formula  symmetry  case  functional  result  measured
Ba8Pd3As  R-3m  -  r2SCAN+rVV10  bulk modulus 14 GPa  -
MgS  No. 160  -  DFT-r2SCAN  hole mass (in the ab plane) 3.0 m_e; hole mass (along c) 1.0 m_e  -
Ru4RhGa5  No. 123  99Ru Mössbauer spectrum  DFT-r2SCAN  mean isomer shift against Ru metal -0.59 mm/s  -
SnGeMoO6  P42nm  -  DFT-r2SCAN  energy above hull 84 meV/atom; cohesive energy 5.16 eV/atom; density 6.46 g/cm³; formation energy with spin-orbit coupling -1.845 eV/atom  -
Sr3NiIrO6  No. 167  193Ir Mössbauer spectrum  DFT-r2SCAN  isomer shift against Ir metal (Ir) -0.70 mm/s  -
Sc4Co2IrCu  No. 166  -  DFT-r2SCAN  states at the Fermi level 0.59 per eV per atom  -
Mg5Ir6Sn  No. 65  -  DFT-r2SCAN  mean Bader basin volume (Mg) 4.8 Å³; mean Bader basin volume (Ir) 23.8 Å³; mean Bader basin volume (Sn) 13.9 Å³  -
CaScB4  No. 191  -  DFT-r2SCAN  colour CIELAB (L*) 68; colour CIELAB (a*) -10; colour CIELAB (b*) 0.00; colour CIELAB (C*) 10  -
Ti2Pd8Sb  No. 12  -  DFT-r2SCAN  field gradient Vzz (Ti) 1.22 ×10²¹ V/m²; field gradient's asymmetry (Ti) 0.39; quadrupole coupling size (Ti) 7.27 MHz; highest NQR line (Ti) 1.53 MHz; field gradient Vzz (Sb) -9.65 ×10²¹ V/m²; field gradient's asymmetry (Sb) 0.73  -
C5H10BrN3O  No. 2  -  r2SCAN+rVV10  elastic constant (C44) 0.9 GPa; elastic constant (C55) 9.1 GPa; elastic constant (C66) 2.7 GPa; elastic constant (C14) -0.2 GPa; elastic constant (C15) -4.2 GPa; elastic constant (C16) 2.9 GPa  -
HgRhF6  R-3  -  DFT-r2SCAN  mean Bader charge (Hg) 1.42 e; mean Bader charge (Rh) 2.04 e; mean Bader charge (F) -0.58 e  -
wolframite-type FeVO4  -  -  GW (G₀W₀@r2SCAN)  calculated band gap 2.1 eV  FeVO4 (phase I, P-1): band gap 2.1 eV